Simulation summary

HgV2O4 [I41/a]
functional: PBE+U
total magnetic moment per atom: 0.6 μ_B/atom